Simulation summary

Formula & Space group & System & Functional & Result \\
\hline
Ni3Cu3Sn2 & R-3m & P = 7.5 GPa & DFT (PBEsol) & mean density of states in a window of roughly ±0.2 eV centred on EF 0.394 states/eV per atom \\
HfZrSi2O8 & P2 & - & PBE0 & computed band-gap energy 6.16 eV \\
Sr2OTe & R-3m & cell parameters taken from Ca2OTe & DFT (PBE) & computed band-gap energy 0.48 eV \\
SiGe5N8 & Pm & - & DFT-LDA & smallest first-neighbour distance of nitrogen 1.731 angstrom; distance from N to its farthest first-shell neighbor 1.867 angstrom \\